Simulation summary

## rhombohedral ordered BaGa₀.₅Al₀.₅ [R3m], neutral Al vacancy, 28-atom cell, from the pure elements
HSE06 results
remark: doubtful: it includes the strain energy of another functional's geometry
formation enthalpy: 1.7 eV

## Cu2CdGeTe4 [I-42m], Pb substituting for Cu, 1 in 8
HSE06 results
calculated largest spacing between adjacent energy levels near the Fermi level: 0.505 eV
calculated energy of the lowest unoccupied state relative to the highest occupied state: 0.000 eV

## orthorhombic Hf1 S4 Sr2 [Pbam]
PET-MAD-S 1.6 (machine-learned potential) results
volume: 25 Å³/atom

## trigonal Ni1 Pd1 Sr6 [P3̄1c], neutral Ni-on-Pd antisite, 32-atom cell, from the pure elements
PBEsol results
formation enthalpy: 1.4 eV

## monoclinic B1 F1 S1 [P2₁/m], Br atom occupying a S lattice site, 1 in 16
r2SCAN+D3(BJ)-ATM results
remark: doubtful
substitutional energy: 2.2 eV

## K2CO3 [P21/c], neutral C vacancy, 24-atom cell, from the pure elements
HSE06 results
remark: doubtful: it includes the strain energy of another functional's geometry
formation enthalpy: 7.0 eV

## Zn3In2Se6 [R3], Hg substituting for In (site 2 of 2), 1 in 6
PBEsol results
substitutional energy: 1.6 eV

## rhombohedral Br1 F2 Rb1 [R3̄m], (112̄0) facet, 9.1 Å film
r2SCAN+D3(BJ) results
electron affinity χ: 3.0 eV

## Ag5Cu, (010) film, about 8 Å thick ({11-20} on the underlying hexagonal axes), with Zn for the outermost Ag
HSE06 results
work function Φ: 4.1 eV

## tetragonal Au12 Cu1 In3 [P4/mmm], neutral In-on-Au antisite (site 1 of 5), 32-atom cell
WC results
remark: doubtful
density of electronic states g(E) within roughly 0.4 eV on either side of the Fermi level: 0.341 states/eV per atom

## tetragonal Co2 Cs1 Se2 [I4/mmm], I atom occupying a Se lattice site, 1 in 10
PBEsol results
density of electronic states g(E) within roughly 0.4 eV on either side of the Fermi level: 0.852 states/eV per atom
near-E_F spin polarization: 14.20 %
total spin magnetic moment of the cell: 9.521 μB
max. atomic spin moment m_s: 1.098 μB

## rhombohedral S2 Se1 Te2 Zn5 [R3m], (112̄0) facet, 4.0 Å film
r2SCAN+SOC results
remark: doubtful: it includes the strain energy of another functional's geometry
surface energy σ: 0.2 J/m2